formula; symmetry; system; functional; remark; result
La4MgAgPb2; No. 123; 1/1 SL; r2SCAN; -; "density 7.419 g/cm^3; mean distance to the closest neighbouring atom 3.408 angstrom; unit cell dimension a 5.557 angstrom; c-axis lattice parameter 7.989 angstrom; mean interatomic distance between silver and its 8 nearest neighbouring atoms 3.394 angstrom; mean interatomic distance between magnesium and its 8 nearest neighbouring atoms 3.450 angstrom"
Sc2Se3; -; sheet, two layers, parallel, Se over a deeper Se; LDA; -; IP 6.45 eV
LaFeC2; Cc; -; PBEsol; -; average volume per atom 13.2 Å3/atom
Mg2CoZn3; No. 166; -; PBEsol+DMFT; -; calculated electronic band gap 0.00 eV
Cs2PtH2; No. 139; -; r2SCAN; -; average volume per atom 26.5 Å3/atom
MgHgCd2Se4; P2221; 2 + 2 superlattice; HSE06; -; m_h* (harmonic average over directions) 0.328 m_e
GaBiAl2O6; No. 146; 2/2 SL; B3PW91; -; calculated electronic band gap 3.96 eV
MnCoRu4Sb2; No. 123; 1/1 SL; PBEsol; -; average volume per atom 14.5 Å3/atom
CsRbKCu3AsP; No. 160; 1/1 SL; r2SCAN; -; calculated electronic band gap 1.59 eV
SrMg2InO; No. 123; -; LAK; doubtful: it includes the strain energy of another functional's geometry; ΔH_f -1.03 eV atom⁻¹
MoAs2; Cmc21; -; r2SCAN; -; "unit cell dimension a 3.275 angstrom; b lattice parameter 11.76 angstrom; c-axis lattice parameter 5.321 angstrom; density 7.965 g/cm^3; mean distance to the closest neighbouring atom 2.464 angstrom; mean interatomic distance between arsenic and its 4 nearest neighbouring atoms 2.550 angstrom"
La2PdPtGa2N2; No. 115; 1/1 SL; PET-OMat-S (machine-learned potential); -; K_0 113 GPa
MnIr5; No. 65; -; MACE-MPA-0 (machine-learned potential); -; K_0 325 GPa
LaRhBN; No. 129; -; vdW-DF-cx; -; calculated electronic band gap 0.00 eV
Rb2Pb2AsBi; No. 156; -; HSE06; -; average volume per atom 39.4 Å3/atom
MnAl2Ga; No. 194; -; PBEsol; -; "density of states within about 0.4 eV of the Fermi energy 0.770 states/eV per atom; spin polarization around the Fermi energy -52.88 %; largest local spin magnetic moment μ_spin 1.119 μ_B"